ZnHgTe2 (Cm, #8) by r²SCAN+rVV10 => energy separation between the two highest valence bands 0.01 eV
Cs5NaCl6 (C2/m) by r²SCAN+rVV10 => energy separation between the two highest valence bands 0.00 eV
Rb2SrI3Br (Immm) by r²SCAN+rVV10 => energy separation between the two highest valence bands 0.00 eV
LaSrAsO (Pmc2_1, #26) by r²SCAN+rVV10 => energy separation between the two highest valence bands 0.54 eV
C12H9Br2O4P (Pc) by r²SCAN+rVV10 => energy separation between the two highest valence bands 0.00 eV
CdCN3H6Br3 (C2/c) by r²SCAN+rVV10 => energy separation between the two highest valence bands 0.04 eV
C22H24N2O18 (P-1, #2) by r²SCAN+rVV10 => energy separation between the two highest valence bands 0.01 eV
AcAgSeS (R-3m) by r²SCAN+rVV10 => energy separation between the two highest valence bands 0.00 eV
PdLi2K3F9 (P-3m1, #164) by r²SCAN => energy separation between the two highest valence bands 0.01 eV
C7H9NO4S (P-1, #2) by r²SCAN+rVV10 => energy separation between the two highest valence bands 0.30 eV
TcLi2Na3O6 (C2/m, #12) by r²SCAN => energy separation between the two highest valence bands 0.09 eV
Ag2BaSiTe3Se (Cm, #8) by r²SCAN+rVV10 => energy separation between the two highest valence bands 1.24 eV
Li2HP3O9 (P1, #1) by r²SCAN => energy separation between the two highest valence bands 0.01 eV
WYN3 (Ama2, #40) by r²SCAN => energy separation between the two highest valence bands 0.36 eV
Tm(HCO2)3 (R3m, #160) by r²SCAN => energy separation between the two highest valence bands 0.00 eV
AlInZnTe4 (I-4, #82) by r²SCAN+rVV10 => energy separation between the two highest valence bands 0.00 eV